First-principles data

r²SCAN gives Ga_Al defect near the interface between amorphous Al2O3 and the amorphous InGa3Zn2O8 beneath it (a-Al2O3 side, 0.3 Å from interface 2, site with 4 O nearest neighbors) (remark: one site in one model; one charge is only metastable; the glass itself may hold the carrier; involves a charge at which the stack's own anions bond to each other; the same calculation in HSE06 missed its lab check) an ε(+2/+1) − E_VBM, a-InGa3Zn2O8 of 0.15 eV and an ε(+2/0) − E_VBM, a-InGa3Zn2O8 of 0.11 eV.
HISS gives N on O's site near the interface of amorphous HfO2 on amorphous InGa3Zn2O8 (1.5 Å into the amorphous InGa3Zn2O8 from interface 1, at a site bonded to 2 Ga + 1 Hf) (remark: one site in one model; the glass itself may hold the carrier; a nearby site is lower; a lower state of another sort isn't counted; includes a wider rearrangement of the stack; not converged with the cell's size; an unsure charge correction; the same calculation in HSE06 missed its lab check) an ε(+3/+1) − E_VBM, a-InGa3Zn2O8 of 3.36 eV.